Computed values

Crystal, Space group, Case, Theory, Result
CdSnF6, "R-3, no. 148", -, r2SCAN0, "calculated direct gap Eg,dir 7.430 eV"
GeCl3F3Si, "C2/m, no. 12", at 3 GPa, HSE06+D3, V/N 20.1 Å³/atom